Computed values

With r2SCAN, we obtain for orthorhombic La₆GaSi₂ (Immm, No. 71) an electrons per atom (filled shells, Ga 4p) of 2.2, a band centre from the Fermi level (filled shells, Ga 4p) of -1.17 eV, an electrons per atom (filled shells, Si 3p) of 2.8 and a band centre from the Fermi level (filled shells, Si 3p) of -2.16 eV.
With r2SCAN, we obtain for Sc3Ni2PdGa3 (P-62m) an electrons per atom (filled shells, Ga 4s) of 1.2, a band centre from the Fermi level (filled shells, Ga 4s) of -6.67 eV, an electrons per atom (filled shells, Ga 4p) of 2.5 and a band centre from the Fermi level (filled shells, Ga 4p) of -2.62 eV.